First-principles data

pre-reactive complex in the gas-phase insertion reaction of IrCl(CO)<sub>3</sub> with SiCl<sub>2</sub> to give Ir(SiCl<sub>3</sub>)(CO)<sub>3</sub>, singlet / ωB97X-D3(BJ) / Ir-Cl distance (bond that the reaction breaks): 2.43 Å / Ir-Cl Mayer bond order (bond that the reaction breaks): 0.61 / Ir-Si distance (bond that the reaction forms): 2.20 Å / Ir-Si Mayer bond order (bond that the reaction forms): 1.18 / Si-Cl distance (bond that the reaction forms): 4.24 Å / Si-Cl Mayer bond order (bond that the reaction forms): 0.07
IrH(CO)<sub>4</sub> + HCl → IrCl(CO)<sub>4</sub> + H<sub>2</sub> (gas-phase protonolysis) / ωB97X-D3(BJ) / Ir-Cl distance (new bond in the first product): 2.38 Å / Ir-Cl Mayer bond order (new bond in the first product): 0.70 / Hirshfeld charge on the Ir in the first product: 0.06 e / H-H distance (new bond in the second product): 0.76 Å / H-H Mayer bond order (new bond in the second product): 1.00